DFT results

PET-MAD, by classical dynamics at 300 K gives triclinic SnNiSb2 (space group #2) (temperature: 1200) a linear expansion coefficient α at 300 K from uMLIP molecular dynamics of 11.5 ppm/K.

PET-MAD, by classical dynamics at 300 K predicts that orthorhombic BeSiN2 (space group Pna21) (temperature: 2400) has a linear expansion coefficient α at 300 K from uMLIP molecular dynamics of 8.2 ppm/K.